{"compound": "orthorhombic O5TiY2", "space_group": "Pnma", "system": "arsenic substituting for titanium", "method": "the study of a defect in HSE06 (with r²SCAN's lattice and size correction)", "HSE06 arsenic donor ionization energy [eV]": 1.48, "acceptor transition level of the defect above the valence band maximum (HSE06) [eV]": 3.75, "distance of the deepest charge transition level from the closer band edge, calculated with HSE06 [eV]": 1.48}